Computed values

gaseous MnCp(C2Me2)(CO) (name: (2-butyne)(carbonyl)(cyclopentadienyl)manganese) was studied in G0W0@ωB97X-D3(BJ)//ωB97X-D3(BJ) (remark: not checked against measurements; a ground state's spin is unsure), where its binding energy of occupied level 13 (counted from the highest, with levels of like energy grouped) equals 10.3 eV, its binding energy of occupied level 14 (counted from the highest, with levels of like energy grouped) equals 13.0 eV, its binding energy of occupied level 15 (counted from the highest, with levels of like energy grouped) equals 13.6 eV, its binding energy of occupied level 16 (counted from the highest, with levels of like energy grouped) equals 13.9 eV, its binding energy of occupied level 17 (counted from the highest, with levels of like energy grouped) equals 13.9 eV and its binding energy of occupied level 18 (counted from the highest, with levels of like energy grouped) equals 14.4 eV.
Within r2SCAN meta-GGA, Sb migration by the interstitial mechanism in TaN in P-6m2 is found to have a Bader charge of Sb (at the transition state) of 0.21 e, a magnetic moment of Sb (at the transition state) of 0 μB, a relaxation volume (at the transition state) of 32.6 Å³, a shortest Sb-N distance (at the transition state) of 2.04 Å and a shortest Sb-Ta distance (at the transition state) of 2.37 Å.
Within r²SCAN+rVV10, the etch step (*Ge)(*GeH)2GeH + Br2(g) → (*GeH)2GeHBr + *GeBr (Br2 breaking the Ge-Ge back bond) on Ge(110) with a monolayer of H (one on each outermost Ge atom) (1.36 nm² cell) is found to have a zero-point correction to the reaction energy (from the separated reactants to the product) of 0.03 eV.
An O atom (bonded to 1 In and 3 Zn at 1.96 to 2.25 Å) in indium zinc oxide (amorphous, 1 In per 5 Zn) (defect-free, quenched sample 3) was studied in HSE06 on r²SCAN geometries (remark: such values missed their lab check; a learned potential made the glass), where its quadrupole coupling C_Q of ¹⁷O equals 2.26 MHz.
a single Pd adatom at a B step (with a triangular microfacet) of Pd(111) was studied in transition-state theory on r²SCAN+rVV10 with PBEsol's prefactor (remark: this method missed its lab check on barriers; the slab's magnetism may be an artefact; the prefactor is assumed, and may be tenfold off), where its rate per path of descending the step by exchange (25 °C) equals 2.3e+08 s⁻¹, its rate per path of descending the step by exchange (100 °C) equals 1.4e+09 s⁻¹, its rate per path of descending the step by exchange (250 °C) equals 1.1e+10 s⁻¹ and its rate per path of descending the step by exchange (400 °C) equals 3.5e+10 s⁻¹.
oxygen vacancy near the interface of silicon (001) with Si4O5N2 (0.8 Å into the amorphous Si4O5N2 from interface 1, total charge 0, reaction: among the atoms of Si-Si + HF, a step that breaks F-H and forms Si-F and Si-H) was studied in r²SCAN+rVV10 (remark: one path at one site in one model; a more direct path may be much lower; an end point may not be fully relaxed; may include a change elsewhere in the stack; more than one step, with one saddle converged; the path dips below its end; the products have a lower arrangement; not checked against measurements), where its reverse barrier equals 3.04 eV.
interstitial hydrogen in amorphous indium germanium oxide (In:Ge = 5:1) (155-atom sample no. 2) was studied in DD-PBE0 + transition-state theory with r²SCAN prefactors (remark: a learned potential made the glass; the activation energy is too high, to judge by measurements on In-Ga-Zn oxides; corrected for the glass's own relaxation), where its log10 of the defect's diffusivity in cm²/s (charge +1, at 100 °C) equals -19.7, its log10 of the defect's diffusivity in cm²/s (charge +1, at 200 °C) equals -16.0, its log10 of the defect's diffusivity in cm²/s (charge +1, at 300 °C) equals -13.6 and its log10 of the defect's diffusivity in cm²/s (charge +1, at 400 °C) equals -11.9.
Interstitial W in rhombohedral BaTiO3 in R3m (in the growth that favours it most, with chemical potentials relative to the elements of 0 eV for W) was studied in r²SCAN with HSE06 band edges (remark: a lower state may be missing; an unsure finite-size correction; the guest may have taken a host atom's site; not checked against measurements), where its formation energy with Fermi level at valence band top (charge +6) equals -10.46 eV, its formation energy with Fermi level at valence band top (charge +5) equals -8.33 eV and its formation energy with Fermi level in mid gap equals 1.42 eV.